Calculated properties

[GGA-PBE] Mg6BSi2 [No. 189]: elastic constant C33 = 97.08 GPa, elastic constant C44 = 37.94 GPa, Poisson's ratio (Hill average) = 0.227, longitudinal speed of sound in a polycrystal = 7.319 km/s, transverse speed of sound in a polycrystal = 4.348 km/s, elastic Debye temperature = 548.7 K
[GGA-PBEsol] titanium aluminide [No. 187], biaxially strained by -2% in the (0001) plane: density of states within about 0.2 eV of the Fermi level = 1.098 states/eV per atom, mean Fermi velocity = 3.182 10⁵ m/s, energy relative to the unstrained cell = 9.211 meV/atom, mean in-plane stress, positive in tension = -4.759 GPa
[GFN1-xTB (tight binding)] ordered Sn0.375Ge0.625 [No. 156], biaxially strained by -1% in the (0001) plane: volume = 27.1 Å³/atom
[HSE06] kesterite CZTS: theoretical smallest direct gap = 1.137 eV
[GGA-PBEsol] YBiV2O8 [No. 119], biaxially strained by +3% in the (110) plane: strain normal to the (110) plane = -4.244 %
[GGA-PBEsol] ordered In1.5Ga0.5O3 [No. 146], biaxially strained by -1.5% in the (0001) plane: strain normal to the (0001) plane = 1.530 %
[optB88-vdW] SnGeSi [No. 8]: volume = 26.8 Å³/atom
[GGA-PBE] La3Ni3Bi4 [No. 220]: energy of formation = -0.65 eV/atom
[GGA-PBE] Hf2TiNbN4 [No. 31], ε_biax = +2% in the (001) plane, all other strains zero: theoretical band gap = 0.00 eV
[r²SCAN] ordered Mg0.25Zn0.75O [No. 38]: mean electron mass = 0.25 m_e
[revTPSS] B2 CoFe [Pm-3m]: energy of formation = -0.09 eV/atom
[HSE06@PBE] Ge3Hf3N8 [No. 146]: theoretical smallest direct gap = 2.486 eV